Formula & Case & Functional & Remark & Result \\
\hline
wet-etch reaction in which aqueous OH⁻ breaks the Si-Si bond of silicon modeled as a SiH(SiH3)2-SiH3 cluster & 3 added explicit waters, c(etchant) = 1 mol/L, along the associative path & r²SCAN-D4/SMD//B3LYP-D4 & this method missed its lab check; the change with temperature is unreliable & base-10 logarithm of the per-bond Eyring rate in s⁻¹ at 80 °C and an etchant concentration of 1 mol L⁻¹ 2.7 \\
the aqueous cleavage of the Si-O bond of Si(NH2)3-OSiH3 (a cluster model of silicon oxynitride) by water (helped by NH3) & 3 further explicit waters, etchant at 1 mol/L, associative path & r²SCAN-D4/SMD//B3LYP-D4 & this method missed its lab check; the change with temperature is unreliable; probably overstates the barrier, as another protonated group would leave first & base-10 logarithm of the per-bond Eyring rate in s⁻¹ at 80 °C and an etchant concentration of 1 mol L⁻¹ 1.8 \\
Si-Si bond breaking by HF in the presence of H3O⁺ in water for silicon modeled as a SiH(OH)2-SiH3 cluster & associative reaction path, 1 M etchant as a preformed complex, 3 added explicit waters & LC-ωPBE-D3(BJ)/SMD//B3LYP-D4 & this method missed its lab check; the change with temperature is unreliable & log10 of the Eyring rate constant per bond (s⁻¹) at 80 °C and 1 M preassociated etchant -6.5 \\
Si-Si bond oxidation by H2SO5 in water (silicon cluster model SiH2(OH)-SiH3) & extra explicit H2O: 3, etchant: 1 M and preassociated, oxidation: multistep & PBE0-D3(BJ)/SMD//B3LYP-D4 & this method missed its lab check; the change with temperature is unreliable & log10 of the Eyring rate constant per bond (s⁻¹) at 80 °C and 1 M preassociated etchant 0.9; log10 of the Eyring rate constant per bond (s⁻¹) at 130 °C and 1 M preassociated etchant 1.3 \\
SiH2(GeH3)-H + CH3CO3H + HF in water, oxidation at the Si-H bond (cluster model of SiGe) & extra explicit H2O: 3, etchant: 1 M and preassociated, oxidation: multistep & PBE0-D3(BJ)/SMD//B3LYP-D4 & this method missed its lab check; the change with temperature is unreliable & log10 of the Eyring rate constant per bond (s⁻¹) at 80 °C and 1 M preassociated etchant -6.4 \\
Si–Ge bond cleavage in Si(GeH3)2(OH)-GeH3 (a cluster model of SiGe) by aqueous F⁻ in the presence of NH4⁺ & associative reaction path, 1 M etchant as a preformed complex, 3 added explicit waters & r²SCAN-D4/SMD//B3LYP-D4 & this method missed its lab check; the change with temperature is unreliable; ωB97M-V's barriers for Ge and SiGe are far above those from measured etch rates & log10 of the Eyring rate constant per bond (s⁻¹) at 80 °C and 1 M preassociated etchant 4.1 \\
reaction of the HF2⁻ ion with Si(SiH3)(SnH3)(OH)-H (a cluster model of SiGeSn) in water that breaks the Si-H bond & 3 added explicit waters, c(etchant) = 1 mol/L, along the associative path & LC-ωPBE-D3(BJ)/SMD//B3LYP-D4 & this method missed its lab check; the change with temperature is unreliable & base-10 logarithm of the per-bond Eyring rate in s⁻¹ at 80 °C and an etchant concentration of 1 mol L⁻¹ 1.5 \\
Si–Ge bond cleavage in Si(GeH3)3-GeH3 (SiGe cluster model) by HF2⁻ and NH4⁺ in aqueous solution & extra explicit H2O: 3, etchant: 1 mol/L, preassociated, pathway: direct, no adduct & PBE0-D3(BJ)/SMD//B3LYP-D4 & this method missed its lab check; the change with temperature is unreliable; ωB97M-V's barriers for Ge and SiGe are far above those from measured etch rates & log10 of the Eyring rate constant per bond (s⁻¹) at 80 °C and 1 M preassociated etchant -6.5 \\
Hf–N bond cleavage in HfF3-NH2 (a cluster model of an oxidized hafnium nitride surface) by HF2⁻ in aqueous solution & 3 added explicit waters, c(etchant) = 1 mol/L, via initial addition of the new group to the metal & r²SCAN-D4/SMD//B3LYP-D4 & this method missed its lab check; the change with temperature is unreliable; the metal has fewer neighbors than in many solids, so may react far more easily than its film; the metal may hold too few waters; ωB97M-V's barriers on metals are below measured ones & base-10 logarithm of the per-bond Eyring rate in s⁻¹ at 80 °C and an etchant concentration of 1 mol L⁻¹ 6.1 \\
water-induced Ge–O bond scission in the SiGe-oxide model cluster Ge(OH)3-OSiH3 in aqueous media & 1 additional explicit water molecule(s), neat water, associative pathway & ωB97M-V/C-PCM//B3LYP-D4 & this method missed its lab check; the change with temperature is unreliable & decadic logarithm of the Eyring–Polanyi rate per bond in s⁻¹ at 80 °C in neat water -0.3; decadic logarithm of the Eyring–Polanyi rate per bond in s⁻¹ at 160 °C in neat water 0.4 \\
the aqueous cleavage of the Si-N bond of SiF3-NHBH2 (a cluster model of SiBN) by acid hydrolysis with H3O⁺ & 3 further explicit waters, etchant at 1 mol/L, associative path & DLPNO-CCSD(T)/CBS//B3LYP-D4 plus ωB97M-V/SMD solvation & this method missed its lab check; the change with temperature is unreliable; probably too high, as the hydronium must stay beside the bond; ωB97M-V's Si-N barriers are far below those from measured etch rates & base-10 logarithm of the per-bond Eyring rate in s⁻¹ at 80 °C and an etchant concentration of 1 mol L⁻¹ -3.0; base-10 logarithm of the per-bond Eyring rate in s⁻¹ at 160 °C and an etchant concentration of 1 mol L⁻¹ -1.8 \\
scission of the Si-N bond of Si(OH)2F-NHSiH3 (a Si3N4 model cluster) by H2PO4⁻ in aqueous solution & 3 added explicit waters, c(etchant) = 1 mol/L, along the associative path & PBE0-D3(BJ)/SMD//B3LYP-D4 & this method missed its lab check; the change with temperature is unreliable; ωB97M-V's Si-N barriers are far below those from measured etch rates & base-10 logarithm of the per-bond Eyring rate in s⁻¹ at 80 °C and an etchant concentration of 1 mol L⁻¹ 6.9; base-10 logarithm of the per-bond Eyring rate in s⁻¹ at 160 °C and an etchant concentration of 1 mol L⁻¹ 6.0 \\
Si-Si bond cleavage in SiH2(SiH3)-SiH3 (a cluster model of silicon) by HF in aqueous solution & 6 added explicit waters, c(etchant) = 1 mol/L, along the associative path & LC-ωPBE-D3(BJ)/SMD//B3LYP-D4 & this method missed its lab check; the change with temperature is unreliable & base-10 logarithm of the per-bond Eyring rate in s⁻¹ at 80 °C and an etchant concentration of 1 mol L⁻¹ -6.0 \\
wet-etch step in which HF in water breaks the Ga-O bond of the Ga2O3 cluster model GaCl2(H2O)-OGa(OH)2(H2O) & 3 added explicit waters, c(etchant) = 1 mol/L, via initial addition of the new group to the metal & r²SCAN-D4/SMD//B3LYP-D4 & this method missed its lab check; the change with temperature is unreliable; the metal has fewer neighbors than in many solids, so may react far more easily than its film; the metal may hold too few waters; ωB97M-V's barriers on metals are below measured ones; forms with a further bridge, which can be much lower, were left out & base-10 logarithm of the per-bond Eyring rate in s⁻¹ at 80 °C and an etchant concentration of 1 mol L⁻¹ 9.1 \\
hydrolytic cleavage of the indium–nitrogen bond of the InN model compound In(OH)2(H2O)-NHIn(OH)2(H2O) by H3O⁺ in aqueous acid & hydrolysis in 1 M etchant with 3 extra explicit solvent waters & r²SCAN-D4/SMD//B3LYP-D4 & this method missed its lab check; the change with temperature is unreliable; the metal has fewer neighbors than in many solids, so may react far more easily than its film; the metal may hold too few waters; ωB97M-V's barriers on metals are below measured ones; forms with a further bridge, which can be much lower, were left out & base-10 logarithm of the per-bond Eyring rate in s⁻¹ at 80 °C and an etchant concentration of 1 mol L⁻¹ 1.8; base-10 logarithm of the per-bond Eyring rate in s⁻¹ at 160 °C and an etchant concentration of 1 mol L⁻¹ 4.0 \\
Si-Si bond rupture of SiHF-Si under attack by HF (with H3O⁺) in aqueous solution, on an edge of a ten-atom cage of silicon with H caps, as on a (100) face (cluster model) & associative reaction path, 1 M etchant as a preformed complex, 3 added explicit waters & r²SCAN-D4/SMD//B3LYP-D4 & this method missed its lab check; the change with temperature is unreliable; B3LYP-D4 and ωB97M-V disagree, so the saddle may be misplaced & log10 of the Eyring rate constant per bond (s⁻¹) at 80 °C and 1 M preassociated etchant -3.6 \\